First-principles data

bixbyite In2O3 [Ia-3], N on O's site next to Zn on In's site, charge +4, C1 symmetry, local vibrational mode: the 2nd highest of 4 found about its light atoms, mainly a stretch of O-N | RPBE at r2SCAN's lattice (remark: its lab check passed, but had no case like this; the defect has a further local mode, which wasn't calculated) | vibrational frequency in the harmonic approximation 1242 cm^-1
(0001) surface of β-Si₃N₄ bearing 6.0 OH and 6.0 NH per square nanometer, band of the Si-O stretch of OH bonded to Si (4 modes per cell) at the reacting site before the step O-H* + Hf(NMe2)4 → O-Hf(NMe2)3* + HNMe2, slab model with a cell area of 1.5 nm² | DFT-PBEsol (remark: such values missed their lab check in r2SCAN+rVV10) | intensity-weighted average harmonic wavenumber 913 cm^-1
bare Ru(0001), band of the rock of CH3 bonded to N (the 2nd highest in wavenumber of 3 such; one mode per cell) at the reacting site after the step SiMe3* → SiMe2* + Me* (earlier: SiMe3(NMe2) dissociates at its bond to NMe2), 1.0 nm² cell | DFT-PBEsol (remark: such values missed their lab check in r2SCAN+rVV10; the product may have lower forms) | vibrational frequency in the harmonic approximation 1062 cm^-1
H–Si(100)(2×1) with one Si–H bond per dimer atom, band of the symmetric C-H stretch of CH3 bonded to C (6 modes per cell) at the reacting site after the step Si-H* + Hf(NEt2)4 → Si-Hf(NEt2)3* + HNEt2, slab model with a cell area of 1.2 nm² | r2SCAN+rVV10 (remark: the product may have lower forms) | intensity-weighted average harmonic wavenumber 3015 cm^-1 | anharmonic wavenumber estimated from a Morse potential 2886 cm^-1 | harmonic vibrational frequency upon H-to-D isotopic substitution 2166 cm^-1
GaAs, C_{As}-Si_{Ga} complex, charge 0, C3v symmetry, local vibrational mode: the 3rd highest of 4, 2-fold degenerate | HSE06 at r2SCAN's lattice | harmonic mode frequency ω (64-site supercell, Brillouin zone sampled at one point) 355 cm^-1
α-cristobalite SiO₂(101) surface with 4.9 single silanol groups per nm², band of the bend of CH bonded to two C and Ir (the 4th highest in wavenumber of 8 such; one mode per cell) at the reacting site after the step O-H* + Ir(EtCp)(cod) → O-Ir(cod)* + EtCpH (cod = 1,5-cyclooctadiene), slab model with a cell area of 1.6 nm² | rev-vdW-DF2 (remark: such values missed their lab check in r2SCAN+rVV10; the product may have lower forms) | vibrational frequency in the harmonic approximation 1000 cm^-1
zinc-blende InP [F-43m], Be on In's site next to P on In's site, charge -1, Cs symmetry, local vibrational mode: the 3rd highest of 13 found about its light atoms | PBEsol at r2SCAN's lattice (remark: further local modes may be missing; the cell may be too small) | harmonic mode frequency ω (64-site supercell, Brillouin zone sampled at one point) 458 cm^-1
AlN, B_{Al}-Nᵢ complex, charge +2, Cs symmetry, local vibrational mode: the 3rd highest of 5 | DFT (r2SCAN) | vibrational frequency in the harmonic approximation 973 cm^-1 | harmonic wavenumber ν̃ after ¹¹B → ¹⁰B isotope substitution of the defect boron atom 985 cm^-1 | harmonic LVM frequency (defect nitrogen as ¹⁵N instead of ¹⁴N) 968 cm^-1
GaN, S_{N}-V_{Ga} complex, charge +1, C3v symmetry, local vibrational mode: the only one, 2-fold degenerate, in a phonon gap | PBEsol at r2SCAN's lattice (remark: its lab check passed, but had no case like this; the ground state's spin is unsure) | vibrational frequency in the harmonic approximation 332 cm^-1
clean Mo(110), gain peak (mostly the C-H stretch of CH3 bonded to N; the lower in wavenumber of 2 such) in the infrared difference spectrum (after less before, reacting groups only, field normal to the surface, 20 cm-1 line width) of the step SiMe3(NMe2) → SiMe3* + NMe2*, slab model with a cell area of 1.1 nm² | r2SCAN+rVV10 (remark: such values missed their lab check in r2SCAN+rVV10; the product may have lower forms) | vibrational frequency in the harmonic approximation 2868 cm^-1
A-La₂O₃, Hf_{La}-Hᵢ complex, charge +2, C1 symmetry, local vibrational mode: the 3rd highest of 3 found about its light atoms, a bend or wag of H across its bond to O | DFT (r2SCAN) | vibrational frequency in the harmonic approximation 913 cm^-1
TiN(100), clean surface, band of the Ti-N stretch of N bonded to Mo and five Ti (one mode per cell) at the reacting site after the step MoO2Cl2 → MoO2Cl* + Cl*, slab model with a cell area of 1.2 nm² | rev-vdW-DF2 (remark: such values missed their lab check in r2SCAN+rVV10; the product may have lower forms) | vibrational frequency in the harmonic approximation 448 cm^-1